Computed values

Formula  Space group  Case  Method  N(E) within ~0.2 eV of EF [states/eV per atom]
orthorhombic LaFe2C2  Fddd  -  OFR2  0.570
monoclinic Y6P5As(010) surface  C2/m  film thickness 17.9 Å  HSEsol  0.097